{"formula": "Mn at the symmetric tilt GB in hcp Ru with boundary plane (11-22) and tilt axis [1-100]", "case": "solute coverage 1.06 atoms/nm²", "xc": "r2SCAN", "remark": "this method missed its lab check; the functionals disagree on the sign", "impurity segregation energy at its preferred segregation site, relative to its preferred site in bulk ruthenium (negative if bound) [eV]": -0.18}